Computed values

## Pb3MnLa5 in No. 57
r2SCAN results
total magnetic moment per atom: 0.23 μB/atom

## Pu2Ac2O7 in No. 227
r2SCAN results
Pu-projected spin moment magnitude from a calculation with spin-orbit coupling: 3.39 Bohr magnetons
net spin moment with SOC: 3.84 μB per formula unit

## Pd8As2Te in C2/m
r2SCAN results
bulk modulus: 136 GPa

## Ni2Ca5Sb in No. 140
r2SCAN results
avg. Bader vol. (Ca): 17.0 Å³
avg. Bader vol. (Ni): 36.8 Å³
avg. Bader vol. (Sb): 57.8 Å³

## Al3Y3Si2 in No. 63
r2SCAN results
bulk modulus: 79 GPa

## RhSmSr3O6 in No. 167
r2SCAN results
Sm 5d PDOS per atom integrated over occupied states: 1.4
centroid of the occupied Sm 5d PDOS (E_VBM = 0): -3.39 eV
Rh 4d PDOS per atom integrated over occupied states: 7.3
centroid of the occupied Rh 4d PDOS (E_VBM = 0): -2.42 eV
O 2p PDOS per atom integrated over occupied states: 5.1
centroid of the occupied O 2p PDOS (E_VBM = 0): -2.91 eV

## Cr5HgSe8 in No. 12
r2SCAN results
Fermi-level DOS projected onto Hg 5d orbitals (per eV per Hg atom): 0.003
Fermi-level DOS projected onto Cr 3d orbitals (per eV per Cr atom): 0.21
Fermi-level DOS projected onto Se 4p orbitals (per eV per Se atom): 0.32

## TiNiO3 in No. 1
r2SCAN+U results
stiffness coefficient c11: 342 GPa
stiffness coefficient c12: 135 GPa
stiffness coefficient c13: 156 GPa
stiffness coefficient c22: 295 GPa
stiffness coefficient c23: 125 GPa
stiffness coefficient c33: 334 GPa

## PaSmSr2O6 in No. 14
HSE06 results
remark: 4f levels left out
calculated band-gap energy: 5.42 eV

## Pt2GeO6 in No. 12
r2SCAN results
electronic band gap at the r2SCAN level without SOC: 1.89 eV

## Y2TmCs3Te6 in No. 12
HSE06 results
remark: 4f levels left out
calculated band-gap energy: 1.94 eV

## TiMnO3 in No. 62
r2SCAN+U shifted to the HSE06 gap results
refractive index at 589 nm for light polarized along a: 2.54
refractive index at 589 nm for light polarized along b: 2.48
index of refraction along c at a wavelength of 589 nm: 2.50
experimental value: TiMnO3 (pyrophanite, R-3): refractive index 2.441 (single crystal, at 671 nm, in the basal plane, natural mineral), refractive index 2.21 (at 589 nm, along c)